## Os2ReSi3Ta3 (space group Ima2, no. 46)
DFT (PBE) results
magnetic moment: 0.00 μ_B/atom

## BaFe2O4 (space group Ima2, no. 46)
r2SCAN+U results
D_calc: 4.73 g cm⁻³
decomposition energy ΔEd (compound minus competing phases): 7 meV atom⁻¹
experimental value: BaFe2O4 (hexagonal, P63/mmc): density = 4.78 g/cm³ (298 K, X-ray)

## Ni2ScSi4Y (space group Pmma, no. 51)
DFT (r2SCAN) results
magnetic moment: 0.00 μ_B/atom

## Ag3KS3Tl2 (space group P21/m, no. 11)
r2SCAN+rVV10 results
volume per atom: 25.0 Å^3/atom

## K2Mn2O3 (space group P21/c)
DFT (r2SCAN) results
heat of formation: -1.72 eV atom⁻¹

## F6KSb (space group P-31c, no. 163)
hybrid DFT (HSE06) results
calculated lowest direct bandgap: 7.95 eV

## F3Mn (space group P312, no. 149), transition: Curie
r2SCAN+U fit to orders, mean field results
Curie temperature TC in the mean-field approximation (energy-mapping method): 380 K

## ScO(OH) (space group Cmc21)
DFT (r2SCAN) results
magnetic moment: 0.00 μ_B/atom

## Cr2FH6Rb (space group Cmc21, no. 36)
DFT (r2SCAN) results
largest atomic magnetic moment: 2.11 Bohr magnetons
volume magnetization μ0M: 0.00 T
energy by which FM order is favored over the best competing order: -278.8 meV per magnetic atom

## MnNbO6Sr2 (space group I4/m, no. 87)
r2SCAN+U results
min(donor d weight at VB edge, acceptor d weight at CB edge): 15 %

## O13Ra11V (space group P4/mmm, no. 123)
r2SCAN+U results
remark: the magnetic order is undecided
magnetic moment: 0.04 μ_B/atom

## Al3Cr3P2Te6 (space group R-3m)
DFT (r2SCAN) results
volume per atom: 24.5 Å^3/atom

## CeIr2Sn2 (space group P4/nmm, no. 129)
DFT (r2SCAN) results
largest atomic magnetic moment: 0.98 Bohr magnetons
volume magnetization μ0M: 0.00 T
abs((N_↑ − N_↓)/(N_↑ + N_↓)) at EF: 0.0 %
energy by which FM order is favored over the best competing order: 0.0 meV per magnetic atom

## HfIr2NbSi2 (space group P21/m, no. 11)
DFT (r2SCAN) results
magnetic moment: 0.00 μ_B/atom

## CrLi2O3 (space group C2/m, no. 12)
DFT (r2SCAN) results
calculated lowest direct bandgap: 0.60 eV

## AgAuBr6Cs2 (space group Fm-3m, no. 225)
r2SCAN+rVV10 results
D_calc: 5.63 g cm⁻³
decomposition energy ΔEd (compound minus competing phases): 13 meV atom⁻¹
cohesive energy Ec: 2.79 eV atom⁻¹
density of states at the Fermi energy: 0.23 per eV per atom

## Cl2MoO2 (space group Cmc21, no. 36)
r2SCAN+rVV10 results
magnetic moment: 0.00 μ_B/atom

## Ag2CdSnTe4 (space group I-42m)
hybrid DFT (HSE06) results
calculated electronic band gap: 0.59 eV

## AgHf2O6Sc (space group P2/m, no. 10)
DFT (r2SCAN) results
heat of formation: -3.10 eV atom⁻¹

## BaNa2O5Ru (space group I4/mcm, no. 140)
DFT (r2SCAN) results
heat of formation: -1.61 eV atom⁻¹

## As2S2SmTh (space group Pmma, no. 51)
DFT (PBE) results
D_calc: 7.42 g cm⁻³
density of states at the Fermi energy: 0.19 per eV per atom

## Y3Co2Si3 (space group Cmcm)
DFT (r2SCAN) results
calculated electronic band gap: 0.00 eV

## CsF6K2Y (space group F-43m, no. 216)
hybrid DFT (HSE06) results
calculated electronic band gap: 8.28 eV

## CaCo2Fe3 (space group P6/mmm, no. 191)
DFT (r2SCAN) results
magnetic moment: 1.92 μ_B/atom